First-principles data

PBEsol + Boltzmann transport gives tetragonal pentamolybdenum trisilicide (remark: the same calculation in r2SCAN missed its lab check; the mean free path is too short for Boltzmann transport to be reliable) an a-axis phonon-limited resistivity at 373 K of 53.4 μΩ-cm, an electrical resistivity due to phonon scattering at 373 K, current along c of 62.8 μΩ-cm and a direction-averaged phonon-limited resistivity at 373 K of 56.2 μΩ-cm.
RPBE + Boltzmann transport predicts that LaPt (#63) (remark: the same calculation in r2SCAN missed its lab check) has an a-axis phonon-limited resistivity at 373 K of 22.6 μΩ-cm, a phonon-limited electrical resistivity along b at 373 K of 30.0 μΩ-cm, an electrical resistivity due to phonon scattering at 373 K, current along c of 16.2 μΩ-cm and a direction-averaged phonon-limited resistivity at 373 K of 21.5 μΩ-cm.
PBEsol + Boltzmann transport gives Pd2Si (P-62m) (remark: the same calculation in r2SCAN missed its lab check) an a-axis phonon-limited resistivity at 373 K of 29.0 μΩ-cm, an electrical resistivity due to phonon scattering at 373 K, current along c of 21.1 μΩ-cm and a direction-averaged phonon-limited resistivity at 373 K of 25.7 μΩ-cm.
RPBE + Boltzmann transport gives hexagonal vanadium disilicide (remark: the same calculation in r2SCAN missed its lab check) an a-axis phonon-limited resistivity at 373 K of 88.4 μΩ-cm, an electrical resistivity due to phonon scattering at 373 K, current along c of 46.6 μΩ-cm and a direction-averaged phonon-limited resistivity at 373 K of 68.1 μΩ-cm.
r²SCAN + SOC + Boltzmann transport gives Ti₂PbC MAX phase (remark: the same calculation in r2SCAN missed its lab check) an a-axis phonon-limited resistivity at 373 K of 21.2 μΩ-cm, an electrical resistivity due to phonon scattering at 373 K, current along c of 132 μΩ-cm and a direction-averaged phonon-limited resistivity at 373 K of 29.4 μΩ-cm.
RPBE + Boltzmann transport predicts that B19 MoIr (#51) (remark: the same calculation in r2SCAN missed its lab check; the phonons aren't converged) has an a-axis phonon-limited resistivity at 373 K of 14.7 μΩ-cm, a phonon-limited electrical resistivity along b at 373 K of 15.0 μΩ-cm, an electrical resistivity due to phonon scattering at 373 K, current along c of 15.4 μΩ-cm and a direction-averaged phonon-limited resistivity at 373 K of 15.0 μΩ-cm.
r²SCAN + Boltzmann transport gives hexagonal close-packed magnesium an a-axis phonon-limited resistivity at 373 K of 5.56 μΩ-cm, an electrical resistivity due to phonon scattering at 373 K, current along c of 4.69 μΩ-cm and a direction-averaged phonon-limited resistivity at 373 K of 5.24 μΩ-cm.
r²SCAN + SOC + Boltzmann transport gives D023 zirconium trialuminide (D023 structure) (remark: the same calculation in r2SCAN missed its lab check) an a-axis phonon-limited resistivity at 373 K of 11.1 μΩ-cm, an electrical resistivity due to phonon scattering at 373 K, current along c of 21.9 μΩ-cm and a direction-averaged phonon-limited resistivity at 373 K of 13.3 μΩ-cm.